r2SCAN meta-GGA predicts that a Zr2Si/Si (100) stack, with interfacial Er has an interface energy of 0.34 J/m².
a dielectric-dependent hybrid+SOC predicts that K0.5Ag0.5SbO3/CaSnO3 on SrTiO3(001) (remark: this method failed a lab check: barrier for electrons) has an electron barrier from K0.5Ag0.5SbO3 into CaSnO3 of 2.817 eV.
HSE06 hybrid DFT predicts that As in place of Ge at the interface of NiGe(101) on Ge(111) (1.79×10¹⁴ per cm²) (remark: a coarse k-mesh; a lone dopant may differ; an idealized interface; the same calculation in r2SCAN failed its lab check) has a ΔSBH for electrons (doped − undoped) of 0.04 eV.
r2SCAN with HSE06 band edges gives a NiZn/Si (111) stack (remark: this method failed its lab check) a φBn of 0.58 eV and a φBp of 0.54 eV.
r2SCAN with HSE06 band edges predicts that an Al3Lu gate electrode on amorphous SiO2 (remark: a learned potential made the glass; doubtful) has a φBp of 5.495 eV.
r2SCAN with hybrid band edges predicts that the GaN/amorphous Pr0.6Al0.4O1.5 interface (remark: a learned potential made the glass; 4f levels left out) has a hole barrier height of 0.639 eV.
r2SCAN+rVV10 predicts that a LaMg (111) (Pm-3m)/NdGa2 (0001) (P6/mmm) junction has an interface separation energy of 2.39 J/m², a closest atomic contact across the interface of 2.86 angstrom and a contact potential difference V_CPD of -1.88 eV.
r2SCAN+rVV10 with HSE06 band edges predicts that LaSF (001) (P4/nmm) deposited on Ta3N5 (001) (Cmcm) has a hole barrier from LaSF into Ta3N5 of -1.37 eV and an electron barrier from Ta3N5 into LaSF of -1.25 eV.
r2SCAN+rVV10 with HSE06 band edges predicts that CuBSe2 (101) (I-42d) deposited on HfO2 (100) (P42/nmc) has a hole barrier from CuBSe2 into HfO2 of 3.01 eV and an electron barrier from HfO2 into CuBSe2 of -0.95 eV.
r2SCAN+rVV10 predicts that a ScAl3N4 (010) (Cm)/TiAl (101) (P4/mmm) junction (remark: this method missed its lab check) has a total (electronic + ionic) dielectric constant of the film's bulk phase along the interface normal of 9.08 and an electronic contribution to the film material's bulk dielectric constant along the normal of 4.82.
r2SCAN+rVV10 gives a Co2FeGa (110) (Fm-3m)/MgSiAs2 (101) (I-42d) junction a closest atomic contact across the interface of 2.21 angstrom and an interface dipole potential of 0.49 eV.
r2SCAN with HSE06 band edges predicts that an IrSn2/β-Ga2O3 (001) stack (remark: this method failed its lab check) has a φBn of 1.09 eV and a φBp of 3.09 eV.
r2SCAN meta-GGA gives an YSb/Si (110) stack an interface energy of 1.02 J/m².
r2SCAN+rVV10 predicts that Cr(110) on HfSiO4(100) (zircon structure) has a film–substrate separation of 1.72 angstrom.
r2SCAN+rVV10 with HSE06 band edges predicts that InGaN2 (010) (Pmc21) [wurtzite (10-10)] with a FeAl6 (001) (Cmcm) overlayer (remark: this method failed a lab check: a barrier's change between two metals on one substrate) has a φBn of 0.15 eV and a φBp of 1.45 eV.
HSE06+SOC predicts that the junction between InxAl1−xAs (x = 0.4375) and InxAl1−xAs (x = 0.1875), coherently strained to (001)-oriented GaAs has an electron barrier from In0.4375Al0.5625As into In0.1875Al0.8125As of -0.036 eV, a hole barrier from In0.4375Al0.5625As into In0.1875Al0.8125As of 0.215 eV, a calculated energy gap of In0.4375Al0.5625As of 1.669 eV and a calculated energy gap of In0.1875Al0.8125As of 1.848 eV.